Simulation summary

According to WC, AlB2-type CrB2 [P6/mmm, #191] has a net magnetic moment μ of 0.37 μB/atom. At the PBEsol level, tetragonal Cu4 Mn1 S5 [I-4, #82] (+2% biaxial strain in the (001) plane, other dimensions held) (remark: doubtful) shows a strain-induced change in total energy of 7.680 meV atom⁻¹.